Simulation summary

Calculations on the TS for the homogeneous vapor-phase exchange of ligands that converts TaH2I3 and AlH3 into TaH3I2 and AlH2I (on the singlet surface) with ωB97X-D3(BJ) yield a modulus of the imaginary frequency ω‡ of 167 1/cm, an internuclear distance R(Ta–Al) of the additional bond between the two reactant fragments of 2.84 Å, a MBO(Ta–Al) for the additional bond between reactants 1 and 2 of 0.40, an internuclear distance R(H–Al) of the additional bond between the two reactant fragments of 1.84 Å, a MBO(H–Al) for the additional bond between reactants 1 and 2 of 0.27 and a Σq_Hirshfeld (atoms of reactant 1) of 0.06 e.

Calculations on the transition state of the gas-phase protolysis Ti(CH3)2Cp2 + N2H4 → Ti(NH2NH)(CH3)Cp2 + CH4 (on the singlet surface) with ωB97X-D3(BJ) yield a modulus of the imaginary frequency ω‡ of 1548 1/cm, an internuclear distance R(Ti–H) of the additional bond between the two reactant fragments of 2.15 Å, a MBO(Ti–H) for the additional bond between reactants 1 and 2 of 0.16 and a Σq_Hirshfeld (atoms of reactant 1) of 0.01 e.

Calculations on the WO2ClF + HF → WO2F2 + HCl protolysis transition state in the gas phase (on the singlet surface) with ωB97X-D3(BJ) yield a modulus of the imaginary frequency ω‡ of 565 1/cm and a Σq_Hirshfeld (atoms of reactant 1) of 0.01 e.

With ωB97X-D3(BJ), we obtain for the transition state of the gas-phase protolysis Rh(cod)Cp + PH3 → Rh(PH2)(cod) + CpH (singlet path; cod: 1,5-cyclooctadiene) a modulus of the imaginary frequency ω‡ of 1154 1/cm, an internuclear distance R(C–P) of the additional bond between the two reactant fragments of 3.03 Å, a MBO(C–P) for the additional bond between reactants 1 and 2 of 0.12 and a Σq_Hirshfeld (atoms of reactant 1) of 0.01 e.

Calculations on the transition state of the gas-phase oxidative addition MoI4 + H2 → MoH2I4 (singlet path) with ωB97X-D3(BJ) yield a modulus of the imaginary frequency ω‡ of 409 1/cm and a Σq_Hirshfeld (atoms of reactant 1) of 0.04 e.

Calculations on the second transition state in the aqueous cleavage of the In-O bond of In(OH)2(H2O)-OSi(OH)3 (a cluster model of a silicate of In) by F⁻ (3 further explicit waters, etchant at 1 mol/L, a path on which the metal first binds the new group; at this point: 2 H transfers) with B3LYP-D4/C-PCM yield a modulus of the imaginary frequency ωi of 1171 1/cm.

Calculations on the TS for gas-phase protolytic ligand exchange between PtF6 and CH3C(O)OH forming Pt(CH3C(O)O)F5 with release of HF (triplet channel) with ωB97X-D3(BJ) yield a modulus of the imaginary frequency ω‡ of 135 1/cm, a Σq_Hirshfeld (atoms of reactant 1) of -0.26 e and an α minus β electron population on the first reactant's atoms of 1.00.

Calculations on the transition state of the gas-phase protolysis ZrClI3 + HI → ZrI4 + HCl (singlet path) with ωB97X-D3(BJ) yield a modulus of the imaginary frequency ω‡ of 488 1/cm and a Σq_Hirshfeld (atoms of reactant 1) of -0.06 e.

With ωB97X-V, we obtain for the first-order saddle point along the gas-phase silylation pathway from MoI4 + SiHCl3 to Mo(SiCl3)I3 + HI (triplet channel) a modulus of the imaginary frequency ω‡ of 409 1/cm, an internuclear distance R(Mo–H) of the additional bond between the two reactant fragments of 1.83 Å, a MBO(Mo–H) for the additional bond between reactants 1 and 2 of 0.33, a Σq_Hirshfeld (atoms of reactant 1) of 0.01 e and an α minus β electron population on the first reactant's atoms of 1.99.

With ωB97X-D3(BJ), we obtain for TS(RuO4 + HF → RuO3(OH)F, gas-phase addition) (on the singlet surface) a modulus of the imaginary frequency ω‡ of 739 1/cm and a Σq_Hirshfeld (atoms of reactant 1) of 0.18 e.

Calculations on the transition state of the gas-phase ligand exchange Ni(CH2CHCH2)2 + SiH3N(CH3)2 → Ni(CH2CHCH2)(N(CH3)2) + SiH3CH2CHCH2 (singlet PES, step 2/2) with ωB97X-V yield a modulus of the imaginary frequency ω‡ of 19 1/cm and a Σq_Hirshfeld (atoms of reactant 1) of 0.07 e.

With ωB97X-D3(BJ), we obtain for the TS for the homogeneous vapor-phase exchange of ligands that converts RuOF4 and Al(CH3)2Cl into RuOClF3 and Al(CH3)2F (singlet PES, step 2/2) a modulus of the imaginary frequency ω‡ of 123 1/cm and a Σq_Hirshfeld (atoms of reactant 1) of -0.06 e.

With ωB97X-D3(BJ), we obtain for the TS for the homogeneous vapor-phase exchange of ligands that converts TiI4 and GeH4 into TiHI3 and GeH3I (on the singlet surface) a modulus of the imaginary frequency ω‡ of 198 1/cm, an internuclear distance R(Ti–Ge) of the additional bond between the two reactant fragments of 3.31 Å, a MBO(Ti–Ge) for the additional bond between reactants 1 and 2 of 0.17 and a Σq_Hirshfeld (atoms of reactant 1) of -0.05 e.

Calculations on the transition state of the gas-phase oxidative addition CuCp + HCl → CuHCpCl (triplet channel) with ωB97X-D3(BJ) yield a modulus of the imaginary frequency ω‡ of 162 1/cm, a Σq_Hirshfeld (atoms of reactant 1) of 0.29 e and an α minus β electron population on the first reactant's atoms of 1.51.

With ωB97X-D3(BJ), we obtain for the gas-phase Ru(CH2CHCH2)2 + CH3OH → RuH(CH2CHCH2)2(CH3O) oxidative addition transition state (on the singlet surface) a modulus of the imaginary frequency ω‡ of 917 1/cm and a Σq_Hirshfeld (atoms of reactant 1) of 0.22 e.

With ωB97X-D3(BJ), we obtain for the transition state of the gas-phase protolysis WH2Cp2 + CH3SH → WH2(CH3S)Cp + CpH (on the singlet surface) a modulus of the imaginary frequency ω‡ of 1289 1/cm and a Σq_Hirshfeld (atoms of reactant 1) of -0.03 e.

Calculations on the transition state of the gas-phase abstraction Pt(CH3)2(cod) + Br → Pt(CH2)(CH3)(cod) + HBr (doublet path; cod: 1,5-cyclooctadiene) with ωB97X-D3(BJ) yield a modulus of the imaginary frequency ω‡ of 40 1/cm, a Σq_Hirshfeld (atoms of reactant 1) of 0.15 e and an α minus β electron population on the first reactant's atoms of 0.97.

With ωB97X-D3(BJ), we obtain for the TiF4 + PH3 → Ti(PH2)F3 + HF protolysis transition state in the gas phase (on the singlet surface) a modulus of the imaginary frequency ω‡ of 813 1/cm and a Σq_Hirshfeld (atoms of reactant 1) of -0.15 e.

With B3LYP-D4/C-PCM, we obtain for the first transition state for breaking the Ta-N bond of the cluster TaO(OH)2-NHTaO(OH)2 (modelling the oxidised surface of tantalum nitride) with H3PO4 in water (3 further explicit waters, etchant at 1 mol/L, a path on which the metal first binds the new group; at this point: Ta-O forms) a modulus of the imaginary frequency ωi of 65 1/cm.

With ωB97X-D3(BJ), we obtain for the TS for the homogeneous vapor-phase exchange of ligands that converts TaI5 and TiCl4 into TaClI4 and TiCl3I (singlet PES, step 1/2) a modulus of the imaginary frequency ω‡ of 18 1/cm and a Σq_Hirshfeld (atoms of reactant 1) of 0.01 e.

With ωB97X-D3(BJ), we obtain for the transition state of the gas-phase ligand exchange Ni(acac)2 + SiH3N(CH3)2 → Ni(N(CH3)2)(acac) + SiH3OC(CH3)(CHC(CH3)(O)) (triplet path, step 1 of 2; acac: acetylacetonate) a modulus of the imaginary frequency ω‡ of 44 1/cm, a Σq_Hirshfeld (atoms of reactant 1) of 0.16 e and an α minus β electron population on the first reactant's atoms of 1.95.

With B3LYP-D4/C-PCM, we obtain for the second transition state in the aqueous cleavage of the Si-N bond of Si(OH)2-NH in the ring Si(OH)2NH(SiH2NH) (a cluster model of silicon nitride) by water (helped by H3PO4) (3 further explicit waters, etchant at 1 mol/L, associative path; at this point: 2 H transfers) a modulus of the imaginary frequency ωi of 653 1/cm.

With ωB97X-V, we obtain for the transition state of the gas-phase protolysis WH2(O)Cl2 + H2 → WH3(O)Cl + HCl (singlet path) a modulus of the imaginary frequency ω‡ of 602 1/cm, an internuclear distance R(W–H) of the additional bond between the two reactant fragments of 2.03 Å, a MBO(W–H) for the additional bond between reactants 1 and 2 of 0.20 and a Σq_Hirshfeld (atoms of reactant 1) of -0.07 e.

With ωB97X-D3(BJ), we obtain for the Ti(OH)2I2 + H2O → Ti(OH)3I + HI protolysis transition state in the gas phase (on the singlet surface) a modulus of the imaginary frequency ω‡ of 759 1/cm and a Σq_Hirshfeld (atoms of reactant 1) of -0.05 e.

Calculations on the TS for the homogeneous vapor-phase exchange of ligands that converts SiHCl3 and BBr3 into SiBrCl3 and BHBr2 (on the singlet surface) with ωB97X-D3(BJ) yield a modulus of the imaginary frequency ω‡ of 84 1/cm, an internuclear distance R(Si–B) of the additional bond between the two reactant fragments of 2.48 Å, a MBO(Si–B) for the additional bond between reactants 1 and 2 of 0.17 and a Σq_Hirshfeld (atoms of reactant 1) of 0.09 e.

With ωB97X-D3(BJ), we obtain for the B(CH3)(NH2)2 + NH3 → B(NH2)3 + CH4 protolysis transition state in the gas phase (on the singlet surface) a modulus of the imaginary frequency ω‡ of 1591 1/cm, an internuclear distance R(B–H) of the additional bond between the two reactant fragments of 1.57 Å, a MBO(B–H) for the additional bond between reactants 1 and 2 of 0.16 and a Σq_Hirshfeld (atoms of reactant 1) of -0.16 e.

With B3LYP-D4/C-PCM, we obtain for the first transition state in the aqueous cleavage of the Nb-N bond of NbO(OH)2-NHNbO(OH)2 (a cluster model of the oxidised surface of a nitride of Nb) by H2O2 (keeping its O-O bond) (3 further explicit waters, etchant at 1 mol/L, a path on which the metal first binds the new group; at this point: Nb-O forms) a modulus of the imaginary frequency ωi of 46 1/cm.

Calculations on the transition state of the gas-phase silylation Ir(acac)(cod) + SiH2Cl2 → Ir(SiHCl2)(cod) + Hacac (singlet path, step 2 of 2; Hacac: acetylacetone (enol), acac: acetylacetonate, cod: 1,5-cyclooctadiene) with ωB97X-D3(BJ) yield a modulus of the imaginary frequency ω‡ of 86 1/cm, an internuclear distance R(Ir–H) of the additional bond between the two reactant fragments of 1.57 Å, a MBO(Ir–H) for the additional bond between reactants 1 and 2 of 0.79 and a Σq_Hirshfeld (atoms of reactant 1) of 0.15 e.

With ωB97X-D3(BJ), we obtain for the SiF4 + CH3CH2OH → SiF3OCH2CH3 + HF protolysis transition state in the gas phase (on the singlet surface) a modulus of the imaginary frequency ω‡ of 792 1/cm and a Σq_Hirshfeld (atoms of reactant 1) of -0.23 e.

Calculations on the transition state (TS) of RuF5 + SiH3N(CH3)2 → Ru(N(CH3)2)F4 + SiH3F, a gas-phase ligand exchange (on the quartet potential energy surface) with ωB97X-D3(BJ) yield a modulus of the imaginary frequency ω‡ of 138 1/cm, a Σq_Hirshfeld (atoms of reactant 1) of -0.12 e and an α minus β electron population on the first reactant's atoms of 2.96.

With ωB97X-D3(BJ), we obtain for the transition state of the gas-phase reaction CoCp2 + C6H5OH → Co(OC6H5)Cp + CpH (doublet path; second reactant: a molecular model of a phenolic hydroxyl; surface modeled: an oxidised carbon mask, or a resist) a modulus of the imaginary frequency ω‡ of 1146 1/cm, a Σq_Hirshfeld (atoms of reactant 1) of 0.08 e and an α minus β electron population on the first reactant's atoms of 0.99.

With ωB97X-D3(BJ), we obtain for the transition state of the gas-phase protolysis Rh(MeCp)(chd) + PH3 → Rh(PH2)(chd) + MeCpH (singlet path; MeCpH: 1-methylcyclopentadiene, chd: 1,3-cyclohexadiene) a modulus of the imaginary frequency ω‡ of 1231 1/cm and a Σq_Hirshfeld (atoms of reactant 1) of 0.03 e.